{"formula": "Rb2Al2BiAsH2", "sg": "Pm", "case": "-2.4% uniaxial strain along [010]", "xc": "DFT-PBEsol", "effective mass of electrons [m_0]": 0.12}
{"formula": "Na2SnBrI3", "sg": "I4mm, No. 107", "case": "P = 3 GPa", "xc": "vdW-DF-C09", "effective mass of electrons [m_0]": 0.08}
{"formula": "ZrTiO4", "sg": "P-421m", "case": "+2% uniaxial strain along [001], other dimensions held", "xc": "DFT (LDA)", "remark": "doubtful", "effective mass of electrons [m_0]": 1.17}
{"formula": "Ga4GeO4", "sg": "Cmc21, No. 36", "xc": "DFT-PBEsol", "effective mass of electrons [m_0]": 0.18}
{"formula": "Mo2O2ICl7", "sg": "P1, No. 1", "case": "under biaxial strain of -1.5% in the (100) plane", "xc": "r²SCAN+rVV10", "effective mass of electrons [m_0]": 1.33}
{"formula": "KCO2H", "sg": "Cmcm, No. 63", "case": "under biaxial strain of -2% in the (100) plane", "xc": "DFT-PBEsol", "effective mass of electrons [m_0]": 2.27}
{"formula": "PbCdSe2", "sg": "C2/m", "xc": "DFT-r2SCAN", "effective mass of electrons [m_0]": 0.15}
{"formula": "YGaO3", "sg": "Pm-3m", "xc": "LDA (VWN)", "effective mass of electrons [m_0]": 0.48}
{"formula": "lead tetragermanate", "sg": "C2, No. 5", "case": "uniaxial strain ε = +3.6% along [100]", "xc": "LAK", "remark": "doubtful", "effective mass of electrons [m_0]": 1.88}
{"formula": "LiScTi2O6", "sg": "R3, No. 146", "xc": "DFT-PBEsol", "effective mass of electrons [m_0]": 1.63}
{"formula": "sodium hexafluoroaluminate", "sg": "I4/mmm, No. 139", "xc": "DFT-HSE06", "effective mass of electrons [m_0]": 0.63}
{"formula": "NaLiWO4", "sg": "I-4", "case": "on the lattice of NaLiCrO4", "xc": "LAK", "effective mass of electrons [m_0]": 0.98}